Calculated properties

- monoclinic HfO2 (P21/c), vanadium (V, which isn't a vacancy) on Hf's site, charge +2, spin 1/2, about C1 symmetry, nucleus: O with 3 Hf at 2.14 to 2.20 Å and 1 O at 2.44 Å, with the most spin: r²SCAN on HSE06 geometries (remark: a lower, rearranged state exists) nuclear quadrupole coupling constant of ¹⁷O -10.5 MHz, Voronoi spin population of the atom 0.667 electrons
- monoclinic zirconia (P21/c, monoclinic), Sc_Zr-Cl_O, charge +1, spin 1/2, on the O site with 3 Zr at a mean 2.09 Å, about C1 symmetry, nucleus: O with 2 Zr at 2.18 to 2.26 Å, 1 Sc at 2.30 Å and 1 Cl at 2.40 Å, with the most spin: r²SCAN on HSE06 geometries (remark: this charge is never the stable one) nuclear quadrupole coupling constant of ¹⁷O -12.4 MHz, Voronoi spin population of the atom 0.736 electrons